Calculated properties

According to hybrid DFT (HSE06), Rh on Si's site in HfSiO4 (I41/amd) has a distance from the Rh atom to its nearest neighbour, O (charge -4) of 1.98 Å, a displacement of the Rh atom from the lattice site (charge -4) of 0.84 Å, a distance from the Rh atom to its nearest neighbour, O (charge -5) of 1.98 Å and a displacement of the Rh atom from the lattice site (charge -5) of 0.90 Å.